Formula & Space group & Theory & Remark & Result \\
\hline
tetragonal U2Ir2Sn & P4/mbm & DFT-r2SCAN & - & states at Fermi level with spin-orbit coupling 1.45 per eV per atom \\
tetragonal TiCr5Ga2 & P-4m2 & DFT-r2SCAN & - & formation energy -0.06 eV per atom \\
orthorhombic Ti3Mo3B4 & Amm2 & DFT-r2SCAN & - & bulk modulus 254 GPa \\
monoclinic TlYGeSe3 & P2_1/m & r2SCAN+rVV10 & - & formation energy -1.12 eV per atom \\
rhombohedral Sr3Y3MgSe8 & R-3m & r2SCAN+rVV10 & - & interband ε2 (3 eV) 0.45; interband ε2 (5 eV) 5.0 \\
Y8FeGa2 & C2/m & DFT-r2SCAN & - & nearest neighbours (Y–Ga) 2.94 Å; nearest neighbours (Y–Fe) 2.96 Å \\
rhombohedral Mg2Pd3Sn2 & R3m & DFT-r2SCAN & - & wavelength (dip in reflectance) 480 nm; reflectance (dip in reflectance) 22 % \\
monoclinic NH4VBP2O8(OH) & P2_1/c & r2SCAN+U & - & electrons per atom (filled shells, N 2p) 4.2; band centre from the valence band top (filled shells, N 2p) -8.66 eV; electrons per atom (filled shells, H 1s) 0.4; band centre from the valence band top (filled shells, H 1s) -8.76 eV; electrons per atom (filled shells, V 3d) 3.1; band centre from the valence band top (filled shells, V 3d) -2.22 eV \\
tetragonal BaNd2ZnO5 & I4/mcm & DFT-HSE06 & 4f levels left out & computed least direct gap 4.73 eV \\
BaS3 & Aea2 & r2SCAN+rVV10 & - & mean Bader charge (Ba) 1.51 e; mean Bader charge (S) -0.50 e \\
tetragonal Ti2VGa & P4/mmm & DFT-r2SCAN & - & interband ε2 (3 eV) 20; interband ε2 (5 eV) 8.5 \\
cubic EuMgRuH6 & F-43m & DFT-r2SCAN & - & electrons per atom (filled shells, Eu 5d) 1.8; band centre from the valence band top (filled shells, Eu 5d) -5.32 eV; electrons per atom (filled shells, Eu 4f) 6.9; band centre from the valence band top (filled shells, Eu 4f) -0.09 eV; electrons per atom (filled shells, Ru 4d) 7.6; band centre from the valence band top (filled shells, Ru 4d) -3.85 eV \\